Task: estimate the r²SCAN+U result for Fe1 La3 O6 [Cmc2₁, #36].
Answer: vibrational free energy (50 K) 53 meV/atom, vibrational free energy (100 K) 51 meV/atom, vibrational free energy (200 K) 39 meV/atom, vibrational free energy (298 K) 18 meV/atom, vibrational free energy (600 K) -83 meV/atom and vibrational free energy (1000 K) -274 meV/atom

Q: What does r2SCAN give for Cs1 O3 V1 [Pbcm, #57]?
A: The vibrational free energy (50 K) is 62 meV/atom, the vibrational free energy (100 K) is 57 meV/atom, the vibrational free energy (200 K) is 40 meV/atom, the vibrational free energy (298 K) is 14 meV/atom, the vibrational free energy (600 K) is -101 meV/atom and the vibrational free energy (1000 K) is -309 meV/atom.